First-principles data

crystal; symmetry; system; method; result
cubic ruthenium monoaluminide (RuAl); #221; random substitution of ruthenium by magnesium, defect-to-lattice-site ratio 6.1:100, corresponding to 12% of the ruthenium positions; DFT (PBEsol); "mass density 7.26 g/cc; ΔV/V_0 vs. the defect-free crystal with equal site count (uncertainty ≥ 0.5 percentage points) 2.9 %"
ZrO2 with the monoclinic P21/c structure, Sc acceptors on 12.5% of the cation sublattice, O-site vacancies (3.12%) providing charge compensation; -; in-plane lattice fixed to the polar phase's (001) plane at 0% biaxial strain, most stable orientation of this phase, one Zr28Sc4O62 special quasirandom structure; r²SCAN+rVV10; "ρ 5.573 g/cc; effective polar-mode frequency 354 cm-1"